DFT results

| compound | symmetry | case | functional | remark | top zone-centre optical mode [cm^-1] |
|---|---|---|---|---|---|
| orthorhombic In6P5As | C222, #21 | -2.4% biaxial strain in (001), no Poisson relaxation | PET-MAD-S 1.6 (machine-learned potential) | without LO-TO splitting | 347 |
| hexagonal WMoSe4 | P-6m2, #187 | - | PBE+D3(BJ) | without LO-TO splitting | 349 |